ScReC2 (space group P63/mmc)
functional: G₀W₀@r2SCAN
remark: a lower bound
hot-hole lifetime at 2 eV (G0W0): 32.9 fs
G0W0 hole inelastic mean free path at 2 eV: 10.9 nm

Sc3ZrN4 (space group Cmmm)
functional: G₀W₀@r2SCAN
remark: a lower bound
hot-hole lifetime at 2 eV (G0W0): 32.9 fs
G0W0 hole inelastic mean free path at 2 eV: 14.6 nm

Pd3Se4 (space group Fd-3m), start: r²SCAN
functional: G₀W₀@r2SCAN
hot-hole lifetime at 2 eV (G0W0): 5.0 fs
G0W0 hole inelastic mean free path at 2 eV: 1.1 nm
electron IMFP at 5 eV (G0W0): 2.3 nm

CsNi2Te2 (space group I4/mmm), start: r²SCAN
functional: G₀W₀@r2SCAN
hot-hole lifetime at 2 eV (G0W0): 1.4 fs
G0W0 hole inelastic mean free path at 2 eV: 0.1 nm
electron IMFP at 5 eV (G0W0): 1.2 nm